With DFT (PBEsol), we obtain for wurtzite zinc monoselenide (uniaxial strain ε = +0.5% along [0001]) an average transverse strain of -0.140 %.